First-principles data

[DD-PBE0 on HSE06 geometries] beta-Si3N4 [P63/m], Se on N's site, charge -2, spin 1/2, on the N site with 3 Si at a mean 1.74 Å, about C1 symmetry, nucleus: Si with 4 N at 1.70 to 1.75 Å, 5.51 Å from the atom with the most spin (remark: this charge is never the stable one; the isotropic part lacks core polarization): isotropic ²⁹Si hyperfine coupling a = -15.4 MHz, axial ²⁹Si hyperfine coupling b (A∥ = a + 2b) = -0.95 MHz
[ωB97M-V/SMD//B3LYP-D4 with 12 explicit outer waters] aqueous-phase [VO(NH2OH)(H2O)4]2+, octahedral, doublet, ligand bound by 1 O on N, protonated at amine N; ligand, in any protonation state: hydroxylamine: total intrinsic atomic orbital charge on the outer waters = 0.58 e
[LAK on r2SCAN geometries] β-Ga2O3:P (C2/m, [P] = 6.3×10²⁰ cm⁻³, on 1.67% of Ga sites), ordered array of neutral impurities, 4 nearest-neighbor O, pure host's r2SCAN lattice, local symmetry Cs, spin-orbit coupling neglected (remark: not checked against measurements): band velocity relative to the undoped band's (corrected for the array's band folding, at the Fermi surface) = 0.99, spectral weight kept by the unfolded band (at the Fermi surface) = 98 %, share of the band on P (at the Fermi surface) = 0.5 %, share of the band on the replaced atom before doping (at the Fermi surface) = 0.8 %
[r2SCAN+rVV10] monolayer Si2SeTe in the SnS structure, Si and Se on top, Si and Te at the bottom, lowest form kept from a search in a 3×1 cell, on the polar form's lattice, space group Pm (remark: not checked against measurements; the gap closes away from the polar form, so it's sensitive to the k-mesh; only roughly relaxed, and may have returned to the polar or another known form): energy relative to the polar form = -155.00 meV per 4-atom cell
[harmonic transition-state theory on r2SCAN+rVV10//rev-vdW-DF2] the reaction Ru(Me-amd)(CO)* → Ru(CO)* + Me-amd* on Ru(10-15) precovered with 11.8 O per nm², 1.35 nm² cell, Me-amd: N,N'-dimethylacetamidinate (remark: the same calculation in rev-vdW-DF2 missed its lab check on clean surfaces' barriers; the layer rearranges into a higher form than its reference, and a lower one may exist; the saddle has no imaginary mode on a rigid slab; the search may have missed a lower arrangement of the layer; DFT didn't follow the whole path): log10 of the backward rate constant in s⁻¹ (300 °C, per site at unit coverages) = -12.2
[HSE06 on r2SCAN geometries] Mn-doped β-Ga2O3 (C2/m, 4.17% of Ga sites substituted, 1.6×10²¹ cm⁻³), ordered array of neutral impurities, 6 nearest-neighbor O, pure host's r2SCAN lattice, local symmetry Cs, spin-orbit coupling neglected (remark: not checked against measurements; another form is close in energy, and other methods may prefer it): band velocity relative to the undoped band's (corrected for the array's band folding, conduction band, at the level that one electron per dopant would reach) = 0.97, spectral weight kept by the unfolded band (conduction band, at the level that one electron per dopant would reach) = 96 %, share of the band on Mn (conduction band, at the level that one electron per dopant would reach) = 2.0 %, share of the band on the replaced atom before doping (conduction band, at the level that one electron per dopant would reach) = 2.1 %
[PBEsol] Li-Ti co-doped wurtzite GaN with 8.33% Li and 16.7% Ti on the cation sites, fully relaxed Ga36Ti8Li4N48 supercell, one special quasi-random structure (remark: not checked against measurements): electromechanical coupling kt² = 3.2 %
[r2SCAN+rVV10] a free-standing (011) film of 8 cation layers cut from monoclinic (P21/c) Hf0.5Zr0.5O2, Hf and Zr in alternate planes, with 3 HCl taken up on each face per 38 Å² cell (remark: not checked against measurements; some molecules are loosely bound and turn easily; sensitive to the arrangement of H): magnitude of the difference between its faces' vacuum levels = 0.78 eV, change in ionisation energy from the bare film (from the bulk band edge, mean of both faces) = 2.07 eV
[transition-state theory on rev-vdW-DF2 with r2SCAN+rVV10's prefactor] a single F adatom on monolayer 1T-PtSe2 (remark: the same calculation in r2SCAN+rVV10 missed its lab check on barriers): rate per path of hopping in the easiest direction (25 °C) = 9.7e+08 s⁻¹, rate per path of hopping in the easiest direction (100 °C) = 5.6e+09 s⁻¹, rate per path of hopping in the easiest direction (250 °C) = 4.1e+10 s⁻¹, rate per path of hopping in the easiest direction (400 °C) = 1.3e+11 s⁻¹
[HSE06 on r2SCAN+rVV10 geometries] Si-doped t-Hf0.75Zr0.25O2 (P42/nmc, 3.12% Si on cation sites), fully relaxed Hf23Zr8SiO64 supercell, one special quasi-random structure (remark: the same calculation in r2SCAN+rVV10 missed its lab check; the tetragonal cell is distorted, and is tetragonal only on average): energy relative to the polar Pca21 phase = 8.5 meV per formula unit
[HSE06 on r2SCAN+rVV10 geometries] antipolar orthorhombic (Pbca) ZrO2 with Ba on 3.12% of the cation sites and Nb on 6.25% of the cation sites, stress-free, one quasi-random Zr29Nb2BaO64 cell (remark: not checked against measurements): energy relative to the polar Pca21 phase = -7.9 meV per formula unit
[r2SCAN] Zr segregant at the Ti-terminated Mo(110)/TiN(111) coincidence interface, substituting on the most open Mo site, one solute atom per 0.98 nm², matched at 14:13 surface cells, rotated by 0.8°, TiN strained by 0.2% and -2.7% (remark: not checked against measurements; an idealized interface, with no sites tried inside the TiN): segregation energy from a substitutional site in bulk Mo (negative if bound) = 0.13 eV
[r2SCAN] amorphous In-Ga-Zn oxide (In:Ga:Zn = 1:2:1), O atom (bonded to 2 Ga and 1 Zn; 2.76 Å from the defect) at interstitial H (charge -1; as a hydroxyl; nearest metals Zn at 2.5 Å, Ga at 2.5 Å, Ga at 2.6 Å, Zn at 2.9 Å and Ga at 3.1 Å) (remark: such values missed their lab check; a learned potential made the glass; it may ionize in a larger cell; metals trap two of the electrons, and in HSE06 such forms are almost never as stable as charge +1; includes a lasting rearrangement of the glass): quadrupole coupling C_Q of ¹⁷O = 5.28 MHz, field-gradient asymmetry η = 0.52
[r2SCAN-D4/SMD//B3LYP-D4] Si-N bond breaking by H2O in the water-solvated SiF3-N(CH3)2 cluster model of SiCN, neat H₂O, associative path, 3 added explicit H₂O (remark: this method missed its lab check; in ωB97M-V/SMD it lies below a neighboring minimum, so is no barrier from that side; a structure keeps a stray imaginary mode): Gibbs energy of the second transition state relative to the separated reactants (H transfer, 25 °C) = 15.0 kJ/mol
[HSE06] tetragonal P42/nmc HfO2 with Ba and Ta substituting 3.12% and 6.25% of the cations, respectively, fully relaxed Hf29Ta2BaO64 supercell, one special quasi-random structure (remark: not checked against measurements; the tetragonal cell is distorted, and is tetragonal only on average): shortest edge of the pseudocubic cell = 5.104 Å, middle edge of the pseudocubic cell = 5.105 Å, longest edge of the pseudocubic cell = 5.176 Å
[r2SCAN ΔSCF] orthorhombic Hf0.5Zr0.5O2 between TiN(111) electrodes, Zr atom (bonded to 4 O at 2.20 to 2.29 Å and 1 N at 2.27 Å; bonded to the added N; 2.4 Å into the orthorhombic Hf0.5Zr0.5O2 from the electrode's outer plane that the polarization points towards) at interstitial N (1.4 Å outside the electrode's outer plane that the polarization points towards) in a stack (remark: atoms' shifts narrowly missed their lab check; one small model of the interface; the stack's own moments are left out; without the defect, a final state screened by an electron from the metal, up to 1 eV under the poorly screened one; a final state screened by an electron from the metal, up to 1 eV under the poorly screened one): core-level Zr 3d binding-energy shift (relative to the same atom without the defect) = 0.37 eV
[optB88-vdW//rev-vdW-DF2] Al(C2H5)(acac)* → Al(C2H5)* + acac* on RuAl(110) (Al/Ru termination), acac: acetylacetonate (remark: the same calculation in rev-vdW-DF2 missed its lab check; DFT didn't follow the whole path): activation barrier from the adsorbed reactant = 0.84 eV
[PBEsol molecular dynamics] clean (110)-oriented tungsten surface, one impact of a neutral 50 eV Ar atom, 0 K slab, normal-incidence trajectory whose line lies 1.57 Å and 1.69 Å from two W atoms at the top (remark: not checked against measurements; one trajectory, not a mean): number of the slab's bonds left broken = 0.00
[rev-vdW-DF2] Al(CH3)2ClI* → Al(CH3)2I* + Cl* on Al/Cu-terminated η2-CuAl(001) (axes b < c < a) (remark: this method puts whole depositions too far uphill): reaction energy (each species adsorbed separately) = -0.24 eV
[PBEsol on HSE06 geometries] orthorhombic HfO2 [#29], complex of a Ta substitutional on Hf and H at an interstitial site, charge -1, spin 1/2, about C1 symmetry, nucleus: Hf with 7 O at 2.06 to 2.25 Å, 3.67 Å from the atom with the most spin (remark: hardly checked against measurements for such a metal; the electron may be partly the host's own; the isotropic part lacks core polarization): isotropic ¹⁷⁷Hf hyperfine coupling a = 6.05 MHz, axial ¹⁷⁷Hf hyperfine coupling b (A∥ = a + 2b) = 0.47 MHz
[TASK] O interstitial near the amorphous Al2O3/amorphous InGaZn4O7 interface, interface 1, depth 6.7 Å (a-InGaZn4O7), coordinated by 2 O at charge +2 and by 1 Ga, 1 In, 2 Zn at charge -2 (remark: one site in one model; the same calculation in HSE06 missed its lab check): effective correlation energy U (charge +1) = 0.41 eV, effective correlation energy U (charge 0) = 0.44 eV, effective correlation energy U (charge -1) = -0.16 eV
[r2SCAN+rVV10] low-cristobalite SiO2(101) (single-silanol coverage: 4.9 nm⁻²), gain peak (mostly the antisymmetric C-H stretch of CH3 bonded to In) in the infrared difference spectrum (after less before, reacting groups only, field normal to the surface, 20 cm-1 line width) of the step Hf-O-H* + InMe3 → Hf-O-InMe2* + CH4 (earlier: HfCl4 binds at O-H and loses Cl as HCl, then H2O replaces the grafted group's Cl with OH, releasing HCl (three times)), slab model with a cell area of 1.6 nm² (remark: not checked against measurements; the product may have lower forms): infrared intensity gained (per cell, as that of one line of the same height) = 7.7 km/mol
[r2SCAN on r2SCAN+rVV10 geometries] Si(110):H with a single H on every topmost Si atom, O atom (bonded to Ru; one of 2 alike) of intact adsorbed RuO4, adsorbed at a surface density of 0.80 × 10¹⁴ per cm² (remark: at best metastable, as a reacted form is lower; a bond of the surface opens): Bader charge of O (ground state) = -0.61 e
[r2SCAN ΔSCF] amorphous In-Ga-Zn oxide (In:Ga:Zn = 1:3:6), O atom (of a hydroxyl; neighbours Zn at 1.95 Å (which has 4 O), Zn at 2.02 Å (4 O), Zn at 2.30 Å (5 O); H at 0.974 Å; 0.97 Å from the defect) at interstitial H (charge -1; as a hydroxyl; nearest metals Zn at 2.6 Å, Zn at 2.6 Å, Zn at 2.6 Å, Ga at 2.7 Å and Zn at 2.7 Å) (remark: a learned potential made the glass; metals trap two of the electrons, and in HSE06 such forms are almost never as stable as charge +1; includes a lasting rearrangement of the glass; without the cell's charged background, about 0.2 eV higher per unit of positive charge): core-level O 1s binding-energy shift (relative to its element's mean in the defect-free film) = 0.85 eV